Ga₄IrNi₂Sr (R3̄m, No. 166) by DFT (r2SCAN) => highest nuclear quadrupole resonance frequency of iridium 36.6 MHz
CuLa₄ (I4/m, No. 87) by DFT (r2SCAN) => highest nuclear quadrupole resonance frequency of copper 1.91 MHz
MgO₆OsPb (P312, No. 149) by DFT (r2SCAN) => highest nuclear quadrupole resonance frequency of magnesium 0.106 MHz
La2CoCuAu (Cmcm) by DFT (r2SCAN) => highest nuclear quadrupole resonance frequency of cobalt 2.40 MHz
AgAu₂Ca (P4/mmm, No. 123) by DFT (r2SCAN) => highest nuclear quadrupole resonance frequency of gold 45.8 MHz
VMoRhIr (Pmmm) by DFT (r2SCAN) => highest nuclear quadrupole resonance frequency of molybdenum 0.194 MHz, electric field gradient Vzz at Ir 3.84 ×10²¹ V/m², (Vxx − Vyy)/Vzz at the Ir site 0.49
Au₃Mg₂Y₃ (P6₃/mcm, No. 193) by DFT (r2SCAN) => highest nuclear quadrupole resonance frequency of gold 60.2 MHz
CoIr₃Ru (C2/m, No. 12) by DFT (r2SCAN) => highest nuclear quadrupole resonance frequency of ruthenium 2.63 MHz